Relaxed structures from a DFT study of the reaction TiCl4 → TiCl3* + Cl* (dissociative adsorption) on bare Cu2O(111)

They can include metastable forms, forms that only their symmetry keeps from distorting, and reference structures, such as a clean host or a free molecule. Many lattices were held, and may come from another functional. Learned potentials proposed many of the starting structures, and made any amorphous part.

A slab (4 Cl, 64 Cu, 32 O and 1 Ti atoms), relaxed in r2SCAN+rVV10 with the first 48 atoms held:
101
Lattice="11.9648 0 0 -5.9824 10.3618 0 0 0 25" pbc="T T F"
O 3.5 1.739 6
O 9.482 1.739 6
O 0.509 6.92 6
O 6.491 6.92 6
Cu -1.04 2.603 6.627
Cu 4.942 2.603 6.627
Cu -4.031 7.784 6.627
Cu 1.951 7.784 6.627
Cu 3.378 0.077 6.687
Cu 9.361 0.077 6.687
Cu 2.124 2.662 6.716
Cu 8.107 2.662 6.716
Cu 0.387 5.258 6.687
Cu 6.369 5.258 6.687
Cu -0.867 7.843 6.716
Cu 5.116 7.843 6.716
O 0.505 3.472 7.111
O 6.487 3.472 7.111
O -2.486 8.653 7.111
O 3.496 8.653 7.111
Cu -2.011 4.684 7.224
Cu 3.971 4.684 7.224
Cu -5.002 9.865 7.224
Cu 0.98 9.865 7.224
O -0.15 0.395 8.472
O 5.833 0.395 8.472
O -3.141 5.576 8.472
O 2.841 5.576 8.472
Cu 0.05 3.676 8.914
Cu 6.032 3.676 8.914
Cu -2.941 8.857 8.914
Cu 3.041 8.857 8.914
Cu 1.334 1.229 9.211
Cu 4.325 1.218 9.158
Cu 7.316 1.229 9.211
Cu 10.307 1.218 9.158
Cu -1.658 6.41 9.211
Cu 1.334 6.399 9.158
Cu 4.325 6.41 9.211
Cu 7.316 6.399 9.158
Cu 2.772 3.872 9.252
Cu 8.754 3.872 9.252
Cu -0.219 9.053 9.252
Cu 5.763 9.053 9.252
O 2.842 2.11 9.836
O 8.824 2.11 9.836
O -0.149 7.291 9.836
O 5.833 7.291 9.836
O -0.246 3.983 10.721
O 5.752 3.763 10.761
O -3.259 8.946 10.751
O 2.776 8.97 10.756
Cu 5.754 2.015 11.404
Cu -0.225 2.26 11.411
Cu 4.261 4.646 11.447
Cu -1.762 9.797 11.443
Cu -4.722 9.906 11.37
Cu 4.269 9.907 11.352
Cu 7.251 4.64 11.453
Cu -1.74 4.77 11.493
Cu 1.267 4.765 11.467
Cu -3.253 7.257 11.529
Cu 2.792 7.274 11.516
Cu 1.281 9.81 11.466
Cu 2.606 1.982 11.641
Cu 8.937 1.97 11.652
Cu 5.797 7.202 11.661
Cu -0.197 7.37 11.661
O -0.225 0.497 11.945
O 5.734 0.296 12.102
O 2.802 5.539 12.182
O 8.695 5.534 12.225
O 2.467 1.917 13.47
O 9.007 1.872 13.485
O 5.774 7.023 13.493
O -0.247 7.537 13.485
Cu 7.33 2.642 13.557
Cu 4.149 2.683 13.557
Cu 5.757 5.186 13.565
Cu 5.729 9.95 13.611
Cu -1.599 3.067 13.818
Cu 1.088 3.088 13.797
Cu -0.251 5.735 13.828
Cu 2.446 0.139 13.94
Cu 9.081 0.09 13.934
Cu -1.844 8.321 13.926
Cu 1.384 8.267 13.9
Cu 5.539 0.36 13.96
Cu 3.042 5.103 13.978
Cu 8.438 5.059 14.011
Cu 4.302 7.992 14
Cu 7.221 8.029 14.007
O 5.751 3.42 14.166
O -0.258 4.069 14.471
O 2.892 8.837 14.694
O -3.353 8.893 14.722
Cl 5.604 1.061 16.01
Cl 7.773 4.633 16.037
Cl 3.658 4.675 16.02
Ti 5.694 3.445 16.062
Cl 5.725 3.416 18.291

A slab (4 Cl, 64 Cu, 32 O and 1 Ti atoms), relaxed in r2SCAN+rVV10 with the first 48 atoms held:
101
Lattice="11.9648 0 0 -5.9824 10.3618 0 0 0 25" pbc="T T F"
O 3.5 1.739 6
O 9.482 1.739 6
O 0.509 6.92 6
O 6.491 6.92 6
Cu -1.04 2.603 6.627
Cu 4.942 2.603 6.627
Cu -4.031 7.784 6.627
Cu 1.951 7.784 6.627
Cu 3.378 0.077 6.687
Cu 9.361 0.077 6.687
Cu 2.124 2.662 6.716
Cu 8.107 2.662 6.716
Cu 0.387 5.258 6.687
Cu 6.369 5.258 6.687
Cu -0.867 7.843 6.716
Cu 5.116 7.843 6.716
O 0.505 3.472 7.111
O 6.487 3.472 7.111
O -2.486 8.653 7.111
O 3.496 8.653 7.111
Cu -2.011 4.684 7.224
Cu 3.971 4.684 7.224
Cu -5.002 9.865 7.224
Cu 0.98 9.865 7.224
O -0.15 0.395 8.472
O 5.833 0.395 8.472
O -3.141 5.576 8.472
O 2.841 5.576 8.472
Cu 0.05 3.676 8.914
Cu 6.032 3.676 8.914
Cu -2.941 8.857 8.914
Cu 3.041 8.857 8.914
Cu 1.334 1.229 9.211
Cu 4.325 1.218 9.158
Cu 7.316 1.229 9.211
Cu 10.307 1.218 9.158
Cu -1.658 6.41 9.211
Cu 1.334 6.399 9.158
Cu 4.325 6.41 9.211
Cu 7.316 6.399 9.158
Cu 2.772 3.872 9.252
Cu 8.754 3.872 9.252
Cu -0.219 9.053 9.252
Cu 5.763 9.053 9.252
O 2.842 2.11 9.836
O 8.824 2.11 9.836
O -0.149 7.291 9.836
O 5.833 7.291 9.836
O 5.717 3.736 10.747
O -0.191 3.929 10.727
O 2.692 8.946 10.739
O -3.236 9.04 10.742
Cu 4.186 9.892 11.315
Cu -0.237 2.211 11.428
Cu 7.209 4.593 11.45
Cu -1.695 4.744 11.417
Cu -3.262 7.311 11.405
Cu -4.74 9.938 11.353
Cu 5.783 2.038 11.499
Cu 4.267 4.607 11.512
Cu 1.3 4.742 11.472
Cu 2.773 7.258 11.523
Cu 1.247 9.81 11.543
Cu -1.721 9.855 11.461
Cu 2.639 1.971 11.654
Cu 8.82 1.967 11.666
Cu 5.702 7.096 11.657
Cu -0.241 7.349 11.663
O 11.672 0.443 11.931
O 8.703 5.552 11.973
O 5.745 0.342 12.236
O 2.819 5.527 12.212
Cu 4.268 2.808 13.371
O 2.577 1.89 13.497
O 8.847 1.868 13.498
O 5.601 6.797 13.475
O -0.374 7.433 13.494
Cu 5.613 9.763 13.508
Cu 7.324 2.982 13.573
Cu 1.088 2.954 13.701
Cu 2.381 0.073 13.806
Cu 8.953 0.06 13.841
Cu -1.671 2.978 13.75
Cu 8.51 5.331 13.794
Cu -0.321 5.617 13.77
Cu 1.28 8.159 13.841
Cu 5.841 4.992 13.852
Cu -2.024 8.163 13.853
Cu 4.999 0.178 13.961
Cu 2.799 4.944 13.983
Cu 4.176 7.849 13.951
Cu 7.033 7.849 13.974
O -0.27 3.929 14.356
O -3.549 8.804 14.577
O 2.794 8.788 14.582
O 5.729 3.264 14.65
Cl 8.033 5.251 15.819
Cl 4.644 0.63 16.082
Ti 4.789 2.92 16.104
Cl 2.959 4.352 16.079
Cl 5.851 3.38 17.95

A slab (4 Cl, 64 Cu, 32 O and 1 Ti atoms), relaxed in r2SCAN+rVV10 with the first 48 atoms held:
101
Lattice="11.9648 0 0 -5.9824 10.3618 0 0 0 25" pbc="T T F"
O 3.5 1.739 6
O 9.482 1.739 6
O 0.509 6.92 6
O 6.491 6.92 6
Cu -1.04 2.603 6.627
Cu 4.942 2.603 6.627
Cu -4.031 7.784 6.627
Cu 1.951 7.784 6.627
Cu 3.378 0.077 6.687
Cu 9.361 0.077 6.687
Cu 2.124 2.662 6.716
Cu 8.107 2.662 6.716
Cu 0.387 5.258 6.687
Cu 6.369 5.258 6.687
Cu -0.867 7.843 6.716
Cu 5.116 7.843 6.716
O 0.505 3.472 7.111
O 6.487 3.472 7.111
O -2.486 8.653 7.111
O 3.496 8.653 7.111
Cu -2.011 4.684 7.224
Cu 3.971 4.684 7.224
Cu -5.002 9.865 7.224
Cu 0.98 9.865 7.224
O -0.15 0.395 8.472
O 5.833 0.395 8.472
O -3.141 5.576 8.472
O 2.841 5.576 8.472
Cu 0.05 3.676 8.914
Cu 6.032 3.676 8.914
Cu -2.941 8.857 8.914
Cu 3.041 8.857 8.914
Cu 1.334 1.229 9.211
Cu 4.325 1.218 9.158
Cu 7.316 1.229 9.211
Cu 10.307 1.218 9.158
Cu -1.658 6.41 9.211
Cu 1.334 6.399 9.158
Cu 4.325 6.41 9.211
Cu 7.316 6.399 9.158
Cu 2.772 3.872 9.252
Cu 8.754 3.872 9.252
Cu -0.219 9.053 9.252
Cu 5.763 9.053 9.252
O 2.842 2.11 9.836
O 8.824 2.11 9.836
O -0.149 7.291 9.836
O 5.833 7.291 9.836
O -0.235 3.981 10.723
O -3.263 8.958 10.749
O 5.738 3.758 10.759
O 2.774 8.956 10.757
Cu 5.751 2.011 11.405
Cu -0.222 2.259 11.416
Cu 7.237 4.635 11.449
Cu -4.73 9.912 11.367
Cu 4.26 9.9 11.36
Cu 4.25 4.643 11.45
Cu -1.735 4.771 11.481
Cu 1.274 4.763 11.476
Cu -3.254 7.267 11.521
Cu 2.796 7.262 11.522
Cu -1.761 9.795 11.455
Cu 1.281 9.807 11.454
Cu 2.622 1.962 11.642
Cu 8.953 1.996 11.653
Cu 5.769 7.202 11.661
Cu -0.206 7.367 11.661
O -0.239 0.496 11.947
O 5.74 0.292 12.104
O 2.801 5.535 12.209
O 8.691 5.534 12.193
O 2.486 1.866 13.471
O 9.021 1.92 13.486
Cu 7.333 2.679 13.538
O 5.721 7.021 13.492
O -0.254 7.533 13.486
Cu 4.158 2.64 13.582
Cu 5.736 5.183 13.564
Cu 5.745 9.944 13.61
Cu -1.562 3.087 13.818
Cu 1.128 3.06 13.807
Cu -0.236 5.73 13.829
Cu 2.413 0.089 13.942
Cu 9.046 0.134 13.932
Cu -1.875 8.272 13.916
Cu 1.349 8.312 13.918
Cu 5.881 0.364 13.965
Cu 3.058 5.072 13.999
Cu 8.454 5.094 13.989
Cu 4.263 8.016 13.992
Cu 7.186 7.995 14.013
O 5.74 3.42 14.171
O -0.203 4.066 14.473
O -3.377 8.843 14.722
O 2.867 8.881 14.695
Cl 5.86 1.065 16.016
Cl 3.714 4.661 16.031
Cl 7.825 4.668 16.026
Ti 5.781 3.451 16.066
Cl 5.745 3.428 18.295

A slab (4 Cl, 64 Cu, 32 O and 1 Ti atoms), relaxed in r2SCAN+rVV10 with the first 48 atoms held:
101
Lattice="11.9648 0 0 -5.9824 10.3618 0 0 0 25" pbc="T T F"
O 3.5 1.739 6
O 9.482 1.739 6
O 0.509 6.92 6
O 6.491 6.92 6
Cu -1.04 2.603 6.627
Cu 4.942 2.603 6.627
Cu -4.031 7.784 6.627
Cu 1.951 7.784 6.627
Cu 3.378 0.077 6.687
Cu 9.361 0.077 6.687
Cu 2.124 2.662 6.716
Cu 8.107 2.662 6.716
Cu 0.387 5.258 6.687
Cu 6.369 5.258 6.687
Cu -0.867 7.843 6.716
Cu 5.116 7.843 6.716
O 0.505 3.472 7.111
O 6.487 3.472 7.111
O -2.486 8.653 7.111
O 3.496 8.653 7.111
Cu -2.011 4.684 7.224
Cu 3.971 4.684 7.224
Cu -5.002 9.865 7.224
Cu 0.98 9.865 7.224
O -0.15 0.395 8.472
O 5.833 0.395 8.472
O -3.141 5.576 8.472
O 2.841 5.576 8.472
Cu 0.05 3.676 8.914
Cu 6.032 3.676 8.914
Cu -2.941 8.857 8.914
Cu 3.041 8.857 8.914
Cu 1.334 1.229 9.211
Cu 4.325 1.218 9.158
Cu 7.316 1.229 9.211
Cu 10.307 1.218 9.158
Cu -1.658 6.41 9.211
Cu 1.334 6.399 9.158
Cu 4.325 6.41 9.211
Cu 7.316 6.399 9.158
Cu 2.772 3.872 9.252
Cu 8.754 3.872 9.252
Cu -0.219 9.053 9.252
Cu 5.763 9.053 9.252
O 2.842 2.11 9.836
O 8.824 2.11 9.836
O -0.149 7.291 9.836
O 5.833 7.291 9.836
O 5.799 3.979 10.742
O 2.667 8.931 10.731
O -0.212 3.769 10.75
O -3.194 9.009 10.755
Cu -4.753 9.849 11.319
Cu 1.243 9.948 11.343
Cu -0.278 2.031 11.401
Cu 4.166 9.761 11.446
Cu -1.716 9.951 11.371
Cu 5.816 2.272 11.466
Cu -1.687 4.645 11.458
Cu 1.282 4.603 11.48
Cu 4.296 4.756 11.497
Cu 7.312 4.769 11.467
Cu 2.717 7.23 11.466
Cu -3.142 7.308 11.497
Cu 5.846 7.462 11.646
Cu 8.772 1.936 11.661
Cu 2.945 2.071 11.67
Cu -0.217 7.069 11.661
O 11.654 0.29 12.025
O 5.746 0.52 12.005
O 2.75 5.513 12.177
O -3.139 5.573 12.165
O 8.672 1.783 13.492
O 3.145 2.049 13.508
Cu 5.871 5.727 13.545
O -0.293 6.803 13.492
O 5.886 7.594 13.467
Cu -0.073 9.781 13.537
Cu 0.729 0.379 13.611
Cu 7.272 2.97 13.677
Cu 4.611 3.156 13.707
Cu 10.299 2.615 13.816
Cu 4.157 8.14 13.824
Cu 1.457 2.7 13.885
Cu -0.232 5.003 13.856
Cu 2.502 10.341 13.854
Cu 3.124 0.269 14
Cu 8.922 5.178 13.982
Cu 3.159 5.472 13.989
Cu 1.189 7.78 13.975
Cu -1.651 7.951 13.974
Cu -4.478 8.383 13.954
O -0.128 3.31 14.454
O 6.026 4.103 14.511
O 2.607 8.688 14.567
O -2.939 8.973 14.689
Cl 8.554 4.791 16.059
Cl 3.602 5.094 16.052
Ti 6.101 4.89 16.186
Cl 6.217 7.058 16.67
Cl 5.977 3.481 17.857

A slab (4 Cl, 64 Cu, 32 O and 1 Ti atoms), relaxed in r2SCAN+rVV10 with the first 48 atoms held:
101
Lattice="11.9648 0 0 -5.9824 10.3618 0 0 0 25" pbc="T T F"
O 3.5 1.739 6
O 9.482 1.739 6
O 0.509 6.92 6
O 6.491 6.92 6
Cu -1.04 2.603 6.627
Cu 4.942 2.603 6.627
Cu -4.031 7.784 6.627
Cu 1.951 7.784 6.627
Cu 3.378 0.077 6.687
Cu 9.361 0.077 6.687
Cu 2.124 2.662 6.716
Cu 8.107 2.662 6.716
Cu 0.387 5.258 6.687
Cu 6.369 5.258 6.687
Cu -0.867 7.843 6.716
Cu 5.116 7.843 6.716
O 0.505 3.472 7.111
O 6.487 3.472 7.111
O -2.486 8.653 7.111
O 3.496 8.653 7.111
Cu -2.011 4.684 7.224
Cu 3.971 4.684 7.224
Cu -5.002 9.865 7.224
Cu 0.98 9.865 7.224
O -0.15 0.395 8.472
O 5.833 0.395 8.472
O -3.141 5.576 8.472
O 2.841 5.576 8.472
Cu 0.05 3.676 8.914
Cu 6.032 3.676 8.914
Cu -2.941 8.857 8.914
Cu 3.041 8.857 8.914
Cu 1.334 1.229 9.211
Cu 4.325 1.218 9.158
Cu 7.316 1.229 9.211
Cu 10.307 1.218 9.158
Cu -1.658 6.41 9.211
Cu 1.334 6.399 9.158
Cu 4.325 6.41 9.211
Cu 7.316 6.399 9.158
Cu 2.772 3.872 9.252
Cu 8.754 3.872 9.252
Cu -0.219 9.053 9.252
Cu 5.763 9.053 9.252
O 2.842 2.11 9.836
O 8.824 2.11 9.836
O -0.149 7.291 9.836
O 5.833 7.291 9.836
O -0.243 3.919 10.733
O -3.269 8.863 10.746
O 2.761 9.096 10.734
O 5.723 3.717 10.759
Cu -4.712 9.868 11.335
Cu -0.209 2.206 11.438
Cu 4.257 4.677 11.365
Cu 1.256 4.814 11.354
Cu 2.793 7.386 11.437
Cu 4.272 9.974 11.366
Cu 5.716 2 11.457
Cu 7.215 4.533 11.508
Cu -1.737 4.684 11.527
Cu -3.272 7.159 11.503
Cu -1.789 9.728 11.464
Cu 1.239 9.85 11.473
Cu 2.706 1.844 11.65
Cu 8.906 2.054 11.654
Cu 5.687 7.067 11.66
Cu -0.208 7.27 11.667
O -0.182 0.459 12.004
O 2.8 5.634 11.992
O 5.672 0.278 12.132
O 8.674 5.434 12.22
O 2.565 1.555 13.474
O 8.94 2.018 13.478
Cu 7.209 2.725 13.542
Cu 2.725 4.565 13.538
O 5.509 6.688 13.47
O -0.209 7.279 13.504
Cu 5.795 9.635 13.483
Cu -1.507 3.001 13.823
Cu 5.357 4.871 13.799
Cu -0.044 5.471 13.842
Cu -1.895 7.942 13.839
Cu 1.348 8.209 13.831
Cu 8.946 0.208 13.854
Cu 1.249 2.741 13.939
Cu 4.17 7.872 13.899
Cu -3.563 10.121 13.9
Cu 5.748 0.152 13.985
Cu 4.065 2.507 13.967
Cu 8.308 5.162 14.019
Cu 7.029 7.615 13.977
O -0.053 3.809 14.529
O 2.856 8.908 14.527
O 5.685 3.195 14.6
O -3.466 8.452 14.568
Cl 5.474 0.535 16.073
Cl 7.722 4.923 16.062
Ti 6.515 2.755 16.218
Cl 8.46 1.771 16.655
Cl 5.342 3.39 17.949

A slab (4 Cl, 64 Cu, 32 O and 1 Ti atoms), relaxed in r2SCAN+rVV10 with the first 48 atoms held:
101
Lattice="11.9648 0 0 -5.9824 10.3618 0 0 0 25" pbc="T T F"
O 3.5 1.739 6
O 9.482 1.739 6
O 0.509 6.92 6
O 6.491 6.92 6
Cu -1.04 2.603 6.627
Cu 4.942 2.603 6.627
Cu -4.031 7.784 6.627
Cu 1.951 7.784 6.627
Cu 3.378 0.077 6.687
Cu 9.361 0.077 6.687
Cu 2.124 2.662 6.716
Cu 8.107 2.662 6.716
Cu 0.387 5.258 6.687
Cu 6.369 5.258 6.687
Cu -0.867 7.843 6.716
Cu 5.116 7.843 6.716
O 0.505 3.472 7.111
O 6.487 3.472 7.111
O -2.486 8.653 7.111
O 3.496 8.653 7.111
Cu -2.011 4.684 7.224
Cu 3.971 4.684 7.224
Cu -5.002 9.865 7.224
Cu 0.98 9.865 7.224
O -0.15 0.395 8.472
O 5.833 0.395 8.472
O -3.141 5.576 8.472
O 2.842 5.576 8.472
Cu 0.05 3.676 8.914
Cu 6.032 3.676 8.914
Cu -2.941 8.857 8.914
Cu 3.041 8.857 8.914
Cu 1.334 1.229 9.211
Cu 4.325 1.218 9.158
Cu 7.316 1.229 9.211
Cu 10.308 1.218 9.158
Cu -1.658 6.41 9.211
Cu 1.334 6.399 9.158
Cu 4.325 6.41 9.211
Cu 7.316 6.399 9.158
Cu 2.772 3.872 9.252
Cu 8.754 3.872 9.252
Cu -0.219 9.053 9.252
Cu 5.763 9.053 9.252
O 2.842 2.11 9.836
O 8.824 2.11 9.836
O -0.149 7.291 9.836
O 5.833 7.291 9.836
O -0.246 3.984 10.721
O 5.743 3.767 10.76
O -3.256 8.955 10.751
O 2.775 8.967 10.757
Cu 5.752 2.021 11.409
Cu -0.227 2.26 11.404
Cu 4.255 4.655 11.449
Cu -4.723 9.912 11.366
Cu 4.264 9.908 11.355
Cu 7.24 4.646 11.455
Cu -1.741 4.775 11.487
Cu 1.264 4.769 11.468
Cu -3.25 7.266 11.527
Cu 2.793 7.274 11.522
Cu -1.756 9.799 11.452
Cu 1.283 9.816 11.462
Cu 2.612 1.974 11.641
Cu 8.931 1.987 11.653
Cu 5.773 7.206 11.659
Cu -0.191 7.378 11.66
O -0.232 0.498 11.941
O 5.741 0.301 12.107
O 2.797 5.541 12.193
O 8.691 5.54 12.213
O 2.469 1.898 13.471
O 8.997 1.912 13.485
O 5.736 7.045 13.491
O -0.227 7.545 13.485
Cu 4.141 2.677 13.575
Cu 7.316 2.681 13.552
Cu 5.73 5.209 13.575
Cu 5.738 9.974 13.62
Cu -1.591 3.087 13.81
Cu 1.1 3.081 13.798
Cu -0.228 5.741 13.821
Cu 2.424 0.119 13.936
Cu 9.065 0.134 13.946
Cu -1.842 8.305 13.908
Cu 1.383 8.305 13.923
Cu 5.722 0.393 13.969
Cu 3.02 5.095 13.99
Cu 8.424 5.103 14.006
Cu 4.28 8.032 14.009
Cu 7.203 8.023 14.002
O 5.73 3.444 14.17
O -0.24 4.075 14.464
O -3.353 8.869 14.703
O 2.885 8.887 14.722
Cl 5.72 1.085 16.02
Cl 3.662 4.685 16.027
Cl 7.774 4.687 16.037
Ti 5.717 3.474 16.066
Cl 5.715 3.453 18.296

A slab (4 Cl, 64 Cu, 32 O and 1 Ti atoms), relaxed in r2SCAN+rVV10 with the first 48 atoms held:
101
Lattice="11.9648 0 0 -5.9824 10.3618 0 0 0 25" pbc="T T F"
O 3.5 1.739 6
O 9.482 1.739 6
O 0.509 6.92 6
O 6.491 6.92 6
Cu -1.04 2.603 6.627
Cu 4.942 2.603 6.627
Cu -4.031 7.784 6.627
Cu 1.951 7.784 6.627
Cu 3.378 0.077 6.687
Cu 9.361 0.077 6.687
Cu 2.124 2.662 6.716
Cu 8.107 2.662 6.716
Cu 0.387 5.258 6.687
Cu 6.369 5.258 6.687
Cu -0.867 7.843 6.716
Cu 5.116 7.843 6.716
O 0.505 3.472 7.111
O 6.487 3.472 7.111
O -2.486 8.653 7.111
O 3.496 8.653 7.111
Cu -2.011 4.684 7.224
Cu 3.971 4.684 7.224
Cu -5.002 9.865 7.224
Cu 0.98 9.865 7.224
O -0.15 0.395 8.472
O 5.833 0.395 8.472
O -3.141 5.576 8.472
O 2.841 5.576 8.472
Cu 0.05 3.676 8.914
Cu 6.032 3.676 8.914
Cu -2.941 8.857 8.914
Cu 3.041 8.857 8.914
Cu 1.334 1.229 9.211
Cu 4.325 1.218 9.158
Cu 7.316 1.229 9.211
Cu 10.307 1.218 9.158
Cu -1.658 6.41 9.211
Cu 1.334 6.399 9.158
Cu 4.325 6.41 9.211
Cu 7.316 6.399 9.158
Cu 2.772 3.872 9.252
Cu 8.754 3.872 9.252
Cu -0.219 9.053 9.252
Cu 5.763 9.053 9.252
O 2.842 2.11 9.836
O 8.824 2.11 9.836
O -0.149 7.291 9.836
O 5.833 7.291 9.836
O 5.713 3.771 10.749
O 2.748 9.164 10.72
O -0.21 3.782 10.757
O -3.23 8.94 10.76
Cu 7.214 4.614 11.449
Cu 1.276 4.723 11.36
Cu 4.248 4.729 11.368
Cu -3.221 7.192 11.405
Cu 2.767 7.441 11.411
Cu -4.719 9.827 11.447
Cu -0.195 2.088 11.522
Cu 5.722 2.082 11.525
Cu -1.703 4.628 11.46
Cu -1.731 9.817 11.451
Cu 4.259 9.947 11.47
Cu 1.253 9.954 11.484
Cu 5.603 7.151 11.641
Cu 2.789 2.021 11.66
Cu 8.782 2.193 11.661
Cu -0.037 7.158 11.652
O 2.76 5.68 11.949
O 8.732 5.471 12.102
O -0.191 0.356 12.193
O 5.7 0.354 12.207
O 2.758 1.838 13.491
O 8.742 2.362 13.486
O 0.033 7.076 13.484
O 5.462 7.071 13.471
Cu -1.65 7.84 13.546
Cu 2.747 0.001 13.564
Cu 2.755 4.764 13.612
Cu 7.14 7.836 13.572
Cu 8.741 0.558 13.82
Cu 1.403 8.261 13.805
Cu 4.095 8.258 13.794
Cu -1.608 3.115 13.916
Cu 7.13 3.121 13.915
Cu 0.101 5.295 13.94
Cu 5.416 5.291 13.937
Cu 1.3 2.824 14.003
Cu 4.219 2.824 14.005
Cu 8.709 5.553 13.965
Cu -0.543 10.26 13.995
Cu 6.028 10.259 13.985
O -3.235 8.6 14.169
O 2.753 9.252 14.458
O -0.097 3.683 14.708
O 5.618 3.682 14.709
Cl -3.253 6.242 16.017
Cl -5.301 9.843 16.024
Cl -1.188 9.838 16.029
Ti -3.248 8.63 16.065
Cl -3.246 8.606 18.295

A slab (64 Cu and 32 O atoms), relaxed in r2SCAN+rVV10 with the first 48 atoms held:
96
Lattice="11.9648 0 0 -5.9824 10.3618 0 0 0 25" pbc="T T F"
O 3.5 1.739 6
O 9.482 1.739 6
O 0.509 6.92 6
O 6.491 6.92 6
Cu -1.04 2.603 6.627
Cu 4.942 2.603 6.627
Cu -4.031 7.784 6.627
Cu 1.951 7.784 6.627
Cu 3.378 0.077 6.687
Cu 9.361 0.077 6.687
Cu 2.124 2.662 6.716
Cu 8.107 2.662 6.716
Cu 0.387 5.258 6.687
Cu 6.369 5.258 6.687
Cu -0.867 7.843 6.716
Cu 5.116 7.843 6.716
O 0.505 3.472 7.111
O 6.487 3.472 7.111
O -2.486 8.653 7.111
O 3.496 8.653 7.111
Cu -2.011 4.684 7.224
Cu 3.971 4.684 7.224
Cu -5.002 9.865 7.224
Cu 0.98 9.865 7.224
O -0.15 0.395 8.472
O 5.833 0.395 8.472
O -3.141 5.576 8.472
O 2.841 5.576 8.472
Cu 0.05 3.676 8.914
Cu 6.032 3.676 8.914
Cu -2.941 8.857 8.914
Cu 3.041 8.857 8.914
Cu 1.334 1.229 9.211
Cu 4.325 1.218 9.158
Cu 7.316 1.229 9.211
Cu 10.307 1.218 9.158
Cu -1.658 6.41 9.211
Cu 1.334 6.399 9.158
Cu 4.325 6.41 9.211
Cu 7.316 6.399 9.158
Cu 2.772 3.872 9.252
Cu 8.754 3.872 9.252
Cu -0.219 9.053 9.252
Cu 5.763 9.053 9.252
O 2.842 2.11 9.836
O 8.824 2.11 9.836
O -0.149 7.291 9.836
O 5.833 7.291 9.836
O -0.276 3.79 10.739
O 5.723 3.781 10.729
O 2.747 8.923 10.74
O -3.221 8.981 10.746
Cu 4.219 4.719 11.27
Cu 7.243 4.713 11.263
Cu -1.679 9.881 11.284
Cu 4.24 9.877 11.306
Cu -0.237 2.065 11.439
Cu 5.764 2.056 11.408
Cu -1.744 4.702 11.427
Cu 1.217 4.655 11.429
Cu -3.25 7.261 11.448
Cu -4.719 9.873 11.358
Cu 2.763 7.207 11.455
Cu 1.268 9.779 11.452
Cu 2.718 1.856 11.674
Cu 8.814 1.853 11.669
Cu 5.748 6.943 11.669
Cu -0.273 7.178 11.666
O 5.789 0.341 12.105
O 11.727 0.328 12.073
O 2.728 5.481 12.121
O 8.703 5.538 12.109
Cu 5.635 9.23 13.292
Cu 3.13 4.091 13.356
Cu 8.356 4.176 13.389
O 5.695 6.268 13.44
O 2.573 1.41 13.495
O 8.874 1.447 13.493
O -0.384 7.078 13.509
Cu -0.942 9.889 13.656
Cu 1.178 2.588 13.785
Cu 10.278 2.605 13.795
Cu -0.329 5.25 13.756
Cu 1.259 7.859 13.816
Cu 3.01 9.998 13.837
Cu 5.706 4.468 13.909
Cu 4.266 7.354 13.887
Cu 4.204 2.083 14.023
Cu 7.26 2.163 13.994
Cu 7.072 7.384 13.962
Cu -1.995 7.771 14.023
Cu -3.443 9.995 13.993
O -0.247 3.548 14.329
O 2.877 8.323 14.477
O 5.721 2.812 14.658
O -3.561 8.337 14.701

A slab (4 Cl, 64 Cu, 32 O and 1 Ti atoms), relaxed in r2SCAN+rVV10 with the first 48 atoms held:
101
Lattice="11.9648 0 0 -5.9824 10.3618 0 0 0 25" pbc="T T F"
O 3.5 1.739 6
O 9.482 1.739 6
O 0.509 6.92 6
O 6.491 6.92 6
Cu -1.04 2.603 6.627
Cu 4.942 2.603 6.627
Cu -4.031 7.784 6.627
Cu 1.951 7.784 6.627
Cu 3.378 0.077 6.687
Cu 9.361 0.077 6.687
Cu 2.124 2.662 6.716
Cu 8.107 2.662 6.716
Cu 0.387 5.258 6.687
Cu 6.369 5.258 6.687
Cu -0.867 7.843 6.716
Cu 5.116 7.843 6.716
O 0.505 3.472 7.111
O 6.487 3.472 7.111
O -2.486 8.653 7.111
O 3.496 8.653 7.111
Cu -2.011 4.684 7.224
Cu 3.971 4.684 7.224
Cu -5.002 9.865 7.224
Cu 0.98 9.865 7.224
O -0.15 0.395 8.472
O 5.833 0.395 8.472
O -3.141 5.576 8.472
O 2.841 5.576 8.472
Cu 0.05 3.676 8.914
Cu 6.032 3.676 8.914
Cu -2.941 8.857 8.914
Cu 3.041 8.857 8.914
Cu 1.334 1.229 9.211
Cu 4.325 1.218 9.158
Cu 7.316 1.229 9.211
Cu 10.307 1.218 9.158
Cu -1.658 6.41 9.211
Cu 1.334 6.399 9.158
Cu 4.325 6.41 9.211
Cu 7.316 6.399 9.158
Cu 2.772 3.872 9.252
Cu 8.754 3.872 9.252
Cu -0.219 9.053 9.252
Cu 5.763 9.053 9.252
O 2.842 2.11 9.836
O 8.824 2.11 9.836
O -0.149 7.291 9.836
O 5.833 7.291 9.836
O -0.235 3.928 10.736
O 5.71 3.872 10.723
O -3.255 8.934 10.737
O 2.739 8.956 10.742
Cu -4.721 9.915 11.314
Cu 5.725 2.139 11.376
Cu -1.733 9.75 11.43
Cu 4.226 9.888 11.363
Cu -0.2 2.219 11.472
Cu 7.231 4.617 11.511
Cu 4.215 4.702 11.454
Cu -1.668 4.796 11.529
Cu 1.214 4.797 11.484
Cu -3.161 7.24 11.489
Cu 2.647 7.274 11.536
Cu 1.237 9.782 11.452
Cu 2.688 1.874 11.648
Cu 8.929 2.073 11.671
Cu 5.808 7.081 11.671
Cu -0.157 7.542 11.713
O 5.722 0.394 11.949
O -0.253 0.445 11.956
O 2.735 5.541 12.203
O 8.712 5.513 12.177
Cu -0.246 5.858 13.369
O 2.563 1.643 13.469
O 9.053 2.005 13.511
O 5.753 6.818 13.515
Cu 5.989 9.683 13.468
Cu -1.539 8.084 13.559
Cu 8.978 0.165 13.683
Cu 4.184 2.505 13.72
Cu 7.354 2.69 13.688
Cu 5.676 5.001 13.745
Cu 1.22 2.866 13.755
Cu -1.455 3.098 13.786
Cu 4.279 7.888 13.758
Cu 0.979 8.175 13.815
Cu -3.414 10.195 13.835
Cu -0.272 10.349 13.751
Cu 3.032 4.951 13.951
Cu -2.712 5.61 13.951
Cu 7.278 7.73 13.961
O 2.767 8.783 14.011
O 5.739 3.268 14.188
O -0.01 4.052 14.448
O -3.156 8.511 14.407
O 0.634 6.699 15.054
Cl -0.142 9.824 15.747
Ti 0.384 5.226 15.895
Cl 2.747 4.548 16.03
Cl -2.158 5.489 15.996
Cl 0.296 5.258 18.122
